Calculated properties

Task: estimate the GW (G0W0 from r2SCAN) result for monoclinic ordered Sn<sub>0.125</sub>Si<sub>0.875</sub>C (space group C2, no. 5).
Answer: calculated widest gap near the Fermi level 2.242 eV and calculated gap between filled and empty levels 2.242 eV